With HSE06 on r2SCAN geometries, we obtain for a Ga atom (bonded to 4 O at 1.81 to 1.90 Å) in amorphous oxide with a metal composition of In:Ga:Zn = 2:2:1 (melt-quench model no. 2, without defects) (remark: such values missed their lab check; a learned potential made the glass) a ⁷¹Ga C_Q of 21.9 MHz. Calculations on boron replacing silicon (B(Si)) in β-Si₃N₄ in P6₃/m (ground-state structure at each charge state q) with DD-r2SCAN (remark: not checked against measurements) yield a relaxation volume ΔV_rel of the -1 charge state, Fermi energy at the valence band edge of -6.8 Å³, a V_rel (q = -1, EF = CBM) of -9.1 Å³, a strain derivative of the defect formation energy, dE_f/dε, for biaxial tension in the (001) plane, q = -1, EF at the VBM of 188 meV/%, a minimum ∂E_form/∂ε over orientations, uniaxial tension along [100] with lateral relaxation, charge state -1, Fermi level at Ev of 51 meV/% and a formation energy change per unit tensile strain under [100] uniaxial stress, highest value over orientations, q = -1, EF at the valence band maximum of 60 meV/%. With rev-vdW-DF2//PBE0-D3(BJ), we obtain for the gas-phase reaction Al(CH3)2Cl → Al(CH3)Cl + CH3 (remark: not checked against measurements) an enthalpy change for the reaction at 298 K of 327.5 kJ/mol. Calculations on the vacancy–hydrogen complex (V(Si)–Hᵢ) in 4H-SiC in P6₃mc (4H polytype, charge -2, C1 but nearly Cs symmetry, local vibrational mode: the highest of 3, mainly a stretch of C-H) with r²SCAN yield a Δω_harm (H→D at the defect) of -789.0 cm⁻¹, a ν(H)/ν(D) (harmonic, H → D at the defect) of 1.363 and a change in harmonic vibrational frequency when carbon-13 replaces one carbon-12 atom 1.10 Å from the defect's hydrogen of -8.3 cm⁻¹. Calculations on a Cl atom (in CH3Cl2Si; bonded to Si, and to Ir of the surface) of reacted SiMeCl3 (split into CH3Cl2Si (on Ir and O) and Cl (on Ir)) on (2×2) phase of fcc-site O on Ir(111) at 1/4 ML coverage (0.98 nm⁻² coverage) with r2SCAN ΔSCF on r2SCAN+rVV10 geometries (remark: its lab check passed, but had no case like this; other products may be lower) yield a Cl 2p3/2 core-electron binding energy (CEBE) from EF on a scale anchored to one measured line of 199.14 eV. Calculations on the pre-reaction complex of the gas-phase oxidative addition CuI + SiH₂Cl₂ → Cu(SiH₂Cl)ClI (in the singlet electronic state) with ωB97M-V//ωB97X-D3(BJ) (remark: not checked against measurements) yield a ΔH(298 K) relative to separated reactants of -71.8 kJ/mol. With HISS, we obtain for amorphous indium zinc oxide (1:5 In:Zn) with one O replaced by F (O site originally coordinated by three Zn (2.02, 2.04, 2.05 Å) and one In (2.30 Å), EF at the CBM, referenced to ½F₂ and ½O₂) (remark: a learned potential made the glass; not checked against measurements; one site in one model) an E^f (q = +1) of -0.70 eV. With r2SCAN + Boltzmann transport with a constant mean free path, we obtain for L12 ScPd3 in Pm-3m (r2SCAN structure) (remark: this method missed its lab check) an ordinary Hall effect (OHE) coefficient at 295 K (weak field, negative for electrons) of 2.85 ×10⁻¹⁰ m³/C. With transition-state theory on r2SCAN+rVV10 (no better than guessing on published processes), we obtain for the initial uptake of tetrakis(dimethylamido)hafnium with no inhibitor on bare Pt(111) versus amorphous HfO2 with 6.7 OH per nm² (precursor at 10 Pa) (remark: this method missed its lab check on sticking probabilities; first steps on ideal surfaces, not a film's selectivity; one patch of a glass that a learned potential made; this approach missed its lab check on selectivity; uptake on Pt(111) may be too high) a log10 of the relative uptake rate on Pt(111) versus HfO₂ at 150 °C of 0.0, a log10 of the relative uptake rate on Pt(111) versus HfO₂ at 250 °C of 0.0 and a log10 of the relative uptake rate on Pt(111) versus HfO₂ at 350 °C of 0.0. Calculations on a Mo atom (in F5Mo; bonded to 5 F, and to Ru of the surface) of the adsorbed product of the step MoF6 → MoF5* + F* on pristine Ru(0001) (0.99 nm⁻² coverage) with PBEsol ΔSCF on r2SCAN+rVV10 geometries (remark: not checked against measurements; the product may have lower forms; less sure for a transition metal in a compound) yield a work-function-corrected Mo 3d5/2 binding energy shift vs. Mo with 6 bonded F neighbours in MoF₆ vapour (Φ of the adsorbate-free surface added) of -7.87 eV. With HSE06 on r2SCAN geometries, we obtain for an In atom (neighbours O at 2.06, 2.08, 2.10 and 2.16 Å; nearest metal Ga at 3.19 Å; 4.06 Å from the defect) at an O vacancy (charge +1; the missing O was bonded to 1 In, 1 Ga and 1 Zn; nearest metals Ga at 1.7 Å, Zn at 2.0 Å, In at 2.1 Å, In at 3.2 Å and Zn at 3.5 Å) in amorphous oxide with a metal composition of In:Ga:Zn = 2:3:1 (remark: a learned potential made the glass; this form is never the stable one in HSE06) an integrated s spin density within the atom's PAW sphere of 0.007 electrons, a spin-up minus spin-down p occupancy of the atom's PAW sphere of 0.003 electrons and an on-site d spin population (PAW sphere) of 0.000 electrons. With ωB97M-V//ωB97X-D3(BJ), we obtain for the reaction NbCl₅(g) + SiH₄(g) → Nb(SiH₃)Cl₄(g) + HCl(g) an Eckart-barrier tunneling enhancement factor at the highest saddle point at 100 °C of 1, an Eckart-barrier tunneling enhancement factor at the highest saddle point at 200 °C of 1, an Eckart-barrier tunneling enhancement factor at the highest saddle point at 300 °C of 1 and an Eckart-barrier tunneling enhancement factor at the highest saddle point at 400 °C of 1. With harmonic transition-state theory on RPBE//rev-vdW-DF2, we obtain for the reaction Al(C2H5)2(dmap)* → Al(C2H5)2* + dmap* on Al-terminated θ-CuAl2(001) (dmap: 1-dimethylamino-2-propoxide) (remark: the barrier may be too low, as DFT didn't follow the whole path; the barrier may be far too high, as the path may not begin at the reactant's lowest pose; an earlier saddle may be higher) a log10 kf(200 °C) in s⁻¹ of 0.4, a log10 kf(300 °C) in s⁻¹ of 2.6, a log10 kf(400 °C) in s⁻¹ of 4.1, a base-10 logarithm of the per-site reverse rate constant in s⁻¹ at 300 °C and unit coverages of 3.2 and a log10 of the reactive uptake coefficient per gas-surface collision at T = 300 °C of -15.7. With r2SCAN+rVV10, we obtain for rutile TiO2 with 2 Sc for Ti and 2 F for O in 8 formula units (lowest arrangement found, stress-free, space group P1) (remark: not checked against measurements) a mean bond distance around Sc of 2.061 angstrom, a smallest nearest-neighbor distance around Sc of 1.973 angstrom, an effective coordination number (ECoN) of Sc of 5.9, a maximum displacement of scandium atoms from their ideal sites of 0.10 angstrom, a mean bond distance around Ti of 1.940 angstrom and a smallest nearest-neighbor distance around Ti of 1.791 angstrom. Calculations on the gas-phase dissociation EtOH → CH2CH2OH + H (parent molecule: ethanol) with CCSD(T)//ωB97X-D3(BJ) (remark: not checked against measurements) yield a bond strength (BDE, 0 K) of 4.32 eV. Calculations on gaseous H2S (name: hydrogen sulfide) with binary-encounter-Bethe (BEB) theory on Hartree-Fock orbitals with an ωB97M-V threshold (remark: not checked against measurements) yield an electron-impact total ionization cross section (TICS) at 100 eV of 4.19 Å², an electron-impact total ionization cross section (TICS) at 200 eV of 3.13 Å², an electron-impact total ionization cross section (TICS) at 500 eV of 1.75 Å² and an electron-impact total ionization cross section (TICS) at 1000 eV of 1.04 Å². With TASK on r2SCAN geometries, we obtain for C2/m β-Ga₂O₃ with 2.5% Hf substitution on the Ga sublattice (9.5×10²⁰ dopants/cm³) (ordered neutral dopants, site CN = 6 (O neighbors), undoped-host lattice (r2SCAN), w/o SOC) (remark: the same calculation in HSE06 missed its lab check) a m*_opt along a (rigid-band model of the undoped host at the same electron density) of 0.456 m0, a Drude optical mass parallel to b for the undoped host bands rigidly filled with the same number of conduction electrons of 0.433 m0 and a m_opt along c* of the pristine host under rigid-band electron doping to the same carrier concentration of 0.427 m0. With LAK on r2SCAN geometries, we obtain for an O atom (bonded to 1 In, 1 Ga and 2 Zn; 2.59 Å from the defect) at an O vacancy holding two H (charge 0; as two H on metals; the missing O was bonded to 2 In, 1 Ga and 1 Zn; nearest metals In at 2.1 Å, Zn at 2.2 Å, Ga at 2.3 Å, In at 2.6 Å and Zn at 3.0 Å) in amorphous InGaZnO₄ (a-InGaZnO₄) (remark: such values missed their lab check; a learned potential made the glass) a ¹⁷O quadrupolar coupling constant C_Q of -2.53 MHz. Calculations on a Zn atom (bonded to 4 O; 3.55 Å from the defect) at an O vacancy holding one H (charge -1; as H on metal; the missing O was bonded to 1 In, 2 Ga and 1 Zn; nearest metals Ga at 1.3 Å, In at 1.7 Å, Zn at 2.7 Å, Ga at 3.1 Å and Zn at 3.3 Å) in amorphous In-Ga-Zn oxide (In:Ga:Zn = 2:1:3) with HSE06 on r2SCAN geometries (remark: such values missed their lab check; a learned potential made the glass; metals trap two of the electrons, and in HSE06 such forms are almost never as stable as charge +1; the sign means little, as η is near 1) yield a ⁶⁷Zn quadrupole coupling constant (C_Q) of 12.8 MHz. Calculations on CH₄ adsorbed on fluorinated bixbyite In₂O₃(111) with 3.4 bridging F per nm² (not dissociated, surface concentration 0.56E14 cm-2) with RPBE-D3//r2SCAN+rVV10 (remark: not checked against measurements) yield an adsorption energy, negative when adsorption is favourable of -0.26 eV. Calculations on the gas-phase reaction SiCl(CH3)3 + cyclo[OSiH2OSiH2OSiH2OSiH2] → Si(CH3)3(OSiH2OSiH2OSiH2OSiH2Cl) (second reactant: a molecular model of a siloxane ring of four Si; surface modeled: silica) with PBE0-D3(BJ)//ωB97X-D3(BJ) (remark: not checked against measurements) yield a molar reaction enthalpy ΔrH at T = 298 K of -9.9 kJ/mol. Calculations on the gas-phase reaction S(OiPr)2 → S(OH)(OiPr) + propene with PBE0-D3(BJ) yield an imaginary frequency of the transition state (absolute value) of 1023 cm⁻¹, a C···H separation in the TS structure for the bond undergoing scission of 1.256 angstrom, an O···C separation in the TS structure for the bond undergoing scission of 2.304 angstrom and a r‡(O···H), forming of 1.399 angstrom. Calculations on a carbon self-interstitial (Cᵢ) in cubic diamond (C) (charge -1, spin 1/2, about C2v symmetry, nucleus: C with 4 C at 1.41 to 1.58 Å, 1.41 Å from the atom with the most spin, mean of 2 alike) with PBEsol on HSE06 geometries yield a carbon-13 contact hyperfine coupling of -6.05 MHz, a dipolar ¹³C hyperfine coupling constant T (A∥ = a_iso + 2T) of -1.35 MHz and a spin density integrated over the atom's Voronoi cell of 0.012 electrons. Calculations on a substitutional cobalt atom (Co(Si)) in Si (N_defect = 1e20 cm^-3, charge state +1, free-carrier scattering omitted) with HSE06 (partly with r2SCAN force constants) + T-matrix and Boltzmann transport (remark: the same calculation in r2SCAN missed its lab check on dopants that give free carriers; from a small supercell, whose images affect the defect strongly) yield a mode-averaged phonon-defect scattering rate at 1 THz with only the interatomic force constants (IFCs) perturbed of 0.079 ns⁻¹, a mode-averaged phonon-defect scattering rate at 1.5 THz with only the interatomic force constants (IFCs) perturbed of 0.39 ns⁻¹, a mode-averaged phonon-defect scattering rate at 2 THz with only the interatomic force constants (IFCs) perturbed of 1.2 ns⁻¹, a mode-averaged phonon-defect scattering rate at 3 THz with only the interatomic force constants (IFCs) perturbed of 12 ns⁻¹, a mode-averaged phonon-defect scattering rate at 4 THz with only the interatomic force constants (IFCs) perturbed of 110 ns⁻¹ and a mode-averaged phonon-defect scattering rate at 6 THz with only the interatomic force constants (IFCs) perturbed of 94 ns⁻¹. Calculations on nickel replacing gallium (Ni(Ga)) in monoclinic Ga₂O₃ (octahedral Ga site, charge -1, 2 unpaired electrons, no free-carrier scattering, 1e20 defects/cm³) with PBEsol (partly with r2SCAN force constants) + T-matrix and Boltzmann transport (remark: the same calculation in r2SCAN missed its lab check on dopants that give free carriers; the defect's scattering is probably a little low; leaves out scattering by the defect's spin or reorientation; the longest shear waves are probably too slow) yield a mode-averaged phonon-defect scattering rate at ν = 1 THz of 0.065 ns⁻¹. Calculations on HCl* on Si-terminated CoSi₂(111) with RPBE//rev-vdW-DF2 (remark: the same calculation in rev-vdW-DF2 missed its lab check) yield a surface binding energy of the adsorbate, Eb (negative if bound) of 0.00 eV. Calculations on L10 TiAl(111) with a flat, clean surface (minimal surface repeat unit) with r2SCAN + Boltzmann transport (remark: this method missed its lab check on pure metals) yield a complement of the specularity parameter, 1 - p (0 for specular scattering) of 0.831, a current-direction-averaged slope of film resistivity versus inverse thickness per surface, thick-film limit of 15.15 μΩ cm nm, a dρ/d(1/t) per surface in the thick-film limit, J ∥ [11̄0] of 12.28 μΩ cm nm, a dρ/d(1/t) per surface in the thick-film limit, J ∥ [112̄] of 18.03 μΩ cm nm, a degree of diffuse electron scattering 1 - p without relaxation (0 when purely specular) of 0.808 and a surface-scattering contribution to the resistivity–thickness product per surface, thick-film limit, for fully diffuse scattering (p = 0) of 18.24 μΩ cm nm. With optB88-vdW//rev-vdW-DF2, we obtain for SiF₂I₂(ads) on Si-terminated MoSi₂(112), tetragonal phase (remark: the same calculation in rev-vdW-DF2 missed its lab check on binding energies) a harmonic free energy of adsorption at 10 Pa and 200 °C of 0.66 eV, a harmonic free energy of adsorption at 10 Pa and 300 °C of 0.92 eV and a harmonic free energy of adsorption at 10 Pa and 400 °C of 1.17 eV. Calculations on gaseous SiPhF2 (name: difluoro(phenyl)silicon) with PBE0-D3(BJ)//ωB97X-D3(BJ) (remark: not checked against measurements) yield a vertical ionization energy of 8.37 eV, a first adiabatic ionization energy of 7.13 eV, a vertical EA of 1.12 eV, an AEA of 1.74 eV and an anion vertical electron detachment energy (VEDE) of 2.45 eV. Calculations on the transition state of the gas-phase reaction Hf(CH3O)3Cp + Si(NH2)4 → Hf(CH3O)3(NH2) + Si(NH2)3(cyclo[CHCHCHCHCH]) (singlet path, step 2 of 2; second reactant: a molecular model of an amino group; surface modeled: silicon nitride) with ωB97X-D3(BJ) (remark: another of the model's groups binds in the highest saddle, which may lie too low) yield a silicon–carbon distance for the bond that the reaction forms of 1.90 angstrom and a Mayer bond order of the Si–C bond formed in the reaction of 0.93. Calculations on the decomposition of surface-bound BH₃ to surface-bound BH₂ and hydrogen adatom on Ni(111) with harmonic transition-state theory on r2SCAN+rVV10//rev-vdW-DF2 (remark: the same calculation in rev-vdW-DF2 missed its lab check on barriers) yield a log10 kf(200 °C) in s⁻¹ of 10.3, a log10 kf(300 °C) in s⁻¹ of 10.9, a log10 kf(400 °C) in s⁻¹ of 11.3, a base-10 logarithm of the per-site reverse rate constant in s⁻¹ at 300 °C and unit coverages of 10.9 and a log10 of the reactive uptake coefficient per gas-surface collision at T = 300 °C of 0.0. Calculations on MoO2Cl2 adsorbed on a full inhibitor layer of 3-hexyne (bound by hexyne → C6H9* + H*; 2.6 per nm²), less one molecule per cell, on bare C54-phase TiSi₂(001) (cell footprint 1.57 nm², gas pressure set to 10 Pa) with transition-state theory on optB88-vdW//r2SCAN+rVV10 (remark: not checked against measurements; its electronic state is in doubt; the slab has a lower form; with estimated vibrations) yield a lg θeq for molecular adsorption at 400 °C, with no reactions considered of 0.0.